First-principles data

V_O with NH added, near the amorphous Al2O3/amorphous InGaZnO4 interface, z = 6.4 Å into amorphous InGaZnO4, with z = 0 at interface 1
functional: r2SCAN
remark: one site in one model; the defect moves or rebonds away from this site; a lower structure may be missing; the passivant doesn't stay bonded at the defect; not checked against measurements
binding energy with respect to a gas-phase NH radical, positive when bound, with charge q = +2 before and after: 0.95 eV

amorphous InGaZnO4 of low density (5.24 g/cm³), Zn atom (bonded to 4 O and 1 H; to 5 O without the defect; 2.02 Å from the defect) at an O vacancy holding two H (charge +2; as one H on metal and a hydroxyl; the missing O was bonded to 2 In and 2 Zn; nearest metals Zn at 1.9 Å, Zn at 2.0 Å, In at 2.3 Å, In at 2.7 Å and Ga at 3.5 Å)
functional: r2SCAN
remark: not checked against measurements; a learned potential made the glass; without the cell's charged background, about 0.2 eV higher per unit of positive charge; with the core hole its sign may differ
Zn 1s binding energy shift in the initial-state approximation, relative to the Zn mean in the pristine film: 0.44 eV
Zn 1s BE shift (initial state only, same atom, defective minus pristine): 0.40 eV